Y3Cu (Pnma, #62) by r2SCAN meta-GGA => fractional change in magnetic moment per fractional change in volume 1.88, bulk modulus B 48.0 GPa
Ti4VIn3 (P4/mmm) by r2SCAN meta-GGA => fractional change in magnetic moment per fractional change in volume 5.05, bulk modulus B 108 GPa